[HSE] Na2PuS4Sr (No. 10): computed minimum direct energy gap = 1.81 eV
[r²SCAN] Cl3La3O6Re (No. 176): electron occupation of the 2p subshell per oxygen atom = 4.8, occupied O 2p band center relative to the valence band maximum = -4.24 eV, electron occupation of the 3p subshell per chlorine atom = 5.4, occupied Cl 3p band center relative to the valence band maximum = -3.70 eV
[r2SCAN+rVV10] RaSeS2 (P-421m): effective mass of electrons = 0.82 mₑ
[r²SCAN] Ca4AuInPb2 (R-3m): imaginary part of the dielectric constant due to interband transitions at 0.5 eV = 123, imaginary part of the dielectric constant due to interband transitions at 0.75 eV = 84, imaginary part of the dielectric constant due to interband transitions at 1 eV = 70, imaginary part of the dielectric constant due to interband transitions at 1.25 eV = 33, imaginary part of the dielectric constant due to interband transitions at 1.5 eV = 22, imaginary part of the dielectric constant due to interband transitions at 2 eV = 9.7
[r2SCAN+rVV10] Ba2SeTe (No. 123): electron density-of-states effective mass = 0.66 mₑ, effective conduction band density of states (300 K) = 1.3e+19 per cm³, splitting between the lowest and second-lowest conduction bands = 0.00 eV, hole effective mass = 0.69 mₑ, effective hole mass for density of states calculations = 1.6 mₑ, N_v at 300 K = 5e+19 per cm³
[r2SCAN+U] SrMoO3 (P-1): average Bader volume per Sr atom = 15.9 Å³, average Bader volume per Mo atom = 10.2 Å³, average Bader volume per O atom = 12.7 Å³
[r2SCAN+rVV10 shifted to the HSE06 gap] C9H13ClO4 (No. 4): refractive index along the b axis at 589 nm = 1.57, RI at 589 nm (vibration direction 20° from a) = 1.58, principal index of refraction at λ = 589 nm with vibration direction 24° from c = 1.76
[HSE] Ba2O3Pd (No. 71): computed minimum direct energy gap = 2.13 eV, bandgap calculated with spin–orbit coupling (SOC) = 1.69 eV
[r²SCAN] Zr2BiP (R3m): imaginary part of the dielectric constant due to interband transitions at 3 eV = 14, imaginary part of the dielectric constant due to interband transitions at 5 eV = 9.1
[r²SCAN] ClLuO4Sb2 (No. 123): ΔE_hull = 0.0 meV/atom, energy of cohesion = 4.95 eV/atom, theoretical density = 7.01 g/cm³, formation enthalpy with spin-orbit coupling = -2.174 eV/atom
[r2SCAN+U+rVV10] Cs3NaMnCl6 (R-3c): ΔE_hull = 4 meV/atom, theoretical density = 3.35 g/cm³
[r²SCAN] Y4CSeS2 (P2/m): principal EFG component V_zz at the C site = 0.17 ×10²¹ V/m², EFG asymmetry parameter η at the C site = 0.45, principal EFG component V_zz at the Se site = 2.23 ×10²¹ V/m², EFG asymmetry parameter η at the Se site = 0.87
[r²SCAN] CaHfO7Si2 (No. 5): incompressibility = 152 GPa
[r2SCAN+rVV10] ClNpS (No. 59): magnitude of m_s(Np) with SOC = 3.55 Bohr magnetons
[r²SCAN] Sc4CoIn3 (P4/mmm): imaginary part of the dielectric constant due to interband transitions at 0.5 eV = 39, imaginary part of the dielectric constant due to interband transitions at 0.75 eV = 32, imaginary part of the dielectric constant due to interband transitions at 1 eV = 24, imaginary part of the dielectric constant due to interband transitions at 1.25 eV = 17, imaginary part of the dielectric constant due to interband transitions at 1.5 eV = 19, imaginary part of the dielectric constant due to interband transitions at 2 eV = 17
[r2SCAN+rVV10] KNa2RbTe2 (No. 99): average Bader volume per Rb atom = 31.8 Å³, average Bader volume per K atom = 25.8 Å³, average Bader volume per Na atom = 10.6 Å³, average Bader volume per Te atom = 66.5 Å³
[r2SCAN+U] NiVO(PO4)2 (Pnma): spacing between the uppermost valence band and the next one of like spin = 0.32 eV
[r²SCAN] Cu2Pt5Y3 (No. 127): (ρλ)_max (worst transport axis) = 30.1 ×10⁻¹⁶ Ω m²
[r²SCAN] FeMn (No. 129): principal EFG component V_zz at the Mn site = 0.02 ×10²¹ V/m², principal EFG component V_zz at the Fe site = -0.45 ×10²¹ V/m², EFG asymmetry parameter η at the Fe site = 0.00
[r2SCAN+U] CoF6NaRh (No. 149): V/N = 12.9 A^3/atom
[r2SCAN+rVV10 shifted to the HSE06 gap] (C6H8N2)(C6Br2F4) (No. 2): zero-frequency electronic refractive index = 1.75, optical permittivity ε_opt = 3.05, RI at 589 nm = 1.79, birefringence Δn at long wavelengths = 0.296, optical anisotropy Δn (589 nm) = 0.325, ν_d = 26
[HSE] Fr2NiS4V (No. 70): computed energy band gap = 1.91 eV
[r2SCAN+rVV10] KTl2InCl6 (R-3): electron density-of-states effective mass = 2.7 mₑ, effective conduction band density of states (300 K) = 1.1e+20 per cm³, splitting between the lowest and second-lowest conduction bands = 1.07 eV, hole effective mass = 2.6 mₑ, effective hole mass for density of states calculations = 2.5 mₑ, N_v at 300 K = 9.8e+19 per cm³
[r2SCAN+rVV10] Br8In2Np (No. 12): electron density-of-states effective mass = 6.4 mₑ, effective conduction band density of states (300 K) = 4.1e+20 per cm³, separation between the lowest conduction band and the next one of the same spin = 0.04 eV, separation between the spin-up and spin-down conduction band minima = 0.68 eV, hole effective mass = 2.5 mₑ, effective hole mass for density of states calculations = 2.5 mₑ